DFT results

With r2SCAN+rVV10, we obtain for the band of the antisymmetric C-H stretch of CH3 bonded to Si (4 modes per cell) at the reacting site after the step O-H* + SiMe3(NC4H8) → O-SiMe2(NC4H8)* + CH4 on amorphous SiO2 with a surface OH density of 4.1 nm⁻² (lateral cell size 1.5 nm²) (remark: not checked against measurements; one small patch, and a learned potential made the glass; the product may have lower forms) an infrared intensity (per cell, field normal to the surface) of 8.5 km/mol.